Calculated properties

CsK2Sc(PO4)2 (P-3m1), (0001) surface, ending in half a plane of Cs over O, from the bulk band edges
functional: r2SCAN meta-GGA
CBM depth below vacuum: 0.60 eV

CaRhF6 (R-3), (0001) surface, ending in Ca over 3 F, from the bulk band edges
functional: HSE06 hybrid DFT
ionization energy: 9.45 eV